Simulation summary

ZnAl2 intermetallic [P-3m1] (-1% biaxial strain in the (0001) plane) was studied in r2SCAN (remark: doubtful: the k-mesh, or the interpolation on it, may be too coarse), where its lowest Γ-point phonon frequency excluding acoustic modes (imaginary reported as negative) equals 98.82 1/cm.